Simulation summary

With r²SCAN, we obtain for a (110)-oriented CsCl-type AuSc surface (19.0 Å film) (remark: doubtful: the cells may differ in a second way, such as a distortion that only some of them made, so their differences needn't come from the stated change) an average nearest-neighbor distance ⟨dNN⟩ of 2.860 Å and a smallest interatomic separation of 2.800 Å.
With r²SCAN, we obtain for a (110)-oriented tetragonal Ni2Ti3 surface (P4/mmm) (6.3 Å film) an average nearest-neighbor distance ⟨dNN⟩ of 2.498 Å, a slab thickness d between the centres of the outermost atoms of 4.440 Å and a smallest interatomic separation of 2.383 Å.